Simulation summary

Compound & Space group & System & Method & Remark & Result \\
\hline
indium vanadium iodide (InVI4) & C2/m, No. 12 & - & r²SCAN+U+rVV10 & - & m(In) -0.19 μB; m(V) 2.64 μB \\
AlB2-type ScB2 & - & tellurium dissolved at low concentration & r²SCAN & it replaces B & heat of solution ΔH_sol at the solubility limit 4.30 eV; relaxation volume ΔV_rel 19.2 Å³ per solute atom; strongest solute–vacancy binding energy among neighboring sites 2.72 eV \\